Calculated properties

| Formula | Method | Remark | Spacing [Å] |
|---|---|---|---|
| interface between Rh(111) and V-terminated SrVO3(001) (cubic perovskite type) | r2SCAN+rVV10 | - | 2.07 |
| interface between Ru(0001) and ZrO2(100) (polar orthorhombic hafnia structure) | r2SCAN+rVV10 | - | 1.68 |
| TiN(001) on Si3N4(10−10) (α-silicon nitride structure) | r2SCAN+rVV10 | - | 1.78 |
| Ti(0001) on PbWO4(001) (scheelite structure) | r2SCAN+rVV10 | the interface didn't stay intact | -0.16 |
| Au(111) on PbO(001) (litharge structure) | r2SCAN+rVV10 | - | 2.87 |
| interface between Ni(111) and LaScO3(100) (orthorhombic perovskite type) | r2SCAN+rVV10 | - | 1.68 |
| Ta(110) on Mg2SiO4(100) (olivine structure) | r2SCAN+rVV10 | - | 2.30 |
| interface between Ni(111) and Li2O(110) (antifluorite type) | r2SCAN+rVV10 | - | 2.13 |
| La(111) on PdSi(011) (MnP structure) | r2SCAN+rVV10 | - | 1.88 |
| interface between Ti(0001) and LiTaO3(11−20) (lithium niobate type) | r2SCAN+rVV10 | - | 1.21 |
| interface between Pd(111) and V2C(110) (ζ-Fe2N type) | r2SCAN+rVV10 | - | 1.68 |
| interface between Re(0001) and Mg-terminated KMgF3(001) (cubic perovskite type) | r2SCAN+rVV10 | - | 2.57 |
| interface between Co(0001) and Ca-terminated CaZrO3(010) (orthorhombic perovskite type) | r2SCAN+rVV10 | - | 2.42 |
| interface between La(001) and BaO-terminated BaZrO3(001) (cubic perovskite type) | r2SCAN+rVV10 | - | 2.75 |
| Tl(0001) on Ta2O5(111) (B-type pentoxide structure) | r2SCAN+rVV10 | - | 2.19 |
| interface between Zr(0001) and ScN(001) (rock salt type) | r2SCAN+rVV10 | - | 2.30 |
| interface between Tl(0001) and WO2(111) (tugarinovite type) | r2SCAN+rVV10 | - | 2.21 |
| Ni(111) on Na2O(110) (antifluorite structure) | r2SCAN+rVV10 | - | 2.32 |
| interface between W(110) and LiF(110) (rock salt type) | r2SCAN+rVV10 | - | 2.24 |
| interface between Ru(0001) and La2SiO5(100) (X1 oxyorthosilicate type) | r2SCAN+rVV10 | - | 2.13 |
| interface between TiN(001) and ZrO2(210) (polar orthorhombic hafnia structure) | r2SCAN+rVV10 | - | 1.97 |
| interface between Pt3Sn(111) and Mg-terminated KMgF3(001) (cubic perovskite type) | r2SCAN+rVV10 | - | 2.63 |
| interface between Pt(001) and AlN(11−20) (wurtzite type) | r2SCAN+rVV10 | - | 2.05 |
| interface between Mo(110) and Ta3N5(110) (pseudobrookite type) | r2SCAN+rVV10 | - | 1.48 |